| Compound | Functional | Remark | Reaction energy (electronic) [eV] | Reaction Gibbs energy at 200 °C with all gaseous species at partial pressures of 1 bar [eV] | Reaction Gibbs energy at 300 °C with all gaseous species at partial pressures of 1 bar [eV] | Reaction Gibbs energy at 400 °C with all gaseous species at partial pressures of 1 bar [eV] |
|---|---|---|---|---|---|---|
| reaction between 1 mol of RuF5 gas and 5/6 mol of (CH3)3CNH2 gas giving 1 mol of solid Ru, 5/6 mol of CH3CCH gas, 5/6 mol of HCN gas and 5 mol of HF gas | optB88-vdW//rev-vdW-DF2 | this method missed its lab check, putting depositions too far uphill | 0.37 | -3.20 | -3.88 | -4.55 |
| reaction Mo((CH3)3CN)2Cl2(g) + 2 AlH3(N(CH3)3)(g) → Mo(s) + 2 AlCl(g) + 3/2 CH3C(CH2)CH3(g) + 2 N(CH3)3(g) + 2 HCN(g) + 5 H2(g) | r²SCAN+rVV10//rev-vdW-DF2 | this method missed its lab check, putting depositions too far uphill | 8.10 | 0.84 | -0.48 | -1.81 |